DFT results

GdAlO₃ perovskite in Pnma | r²SCAN | net magnetic moment: 0.00 μB/atom
trigonal Sr₇CaN₃ in P3m1 | r2SCAN+rVV10 | net magnetic moment: 0.05 μB/atom